In2PaCl6 (P21/c) / r2SCAN+rVV10 / mean Bader basin volume (In) 30.5 Å³ / mean Bader basin volume (Pa) 19.2 Å³ / mean Bader basin volume (Cl) 32.0 Å³